Mg3CdS4 (P-43m) by phonons at Γ and the response to a field (r2SCAN) => static relative permittivity supplied to AMSET 6.8, effective phonon energy for polar optical scattering 46 meV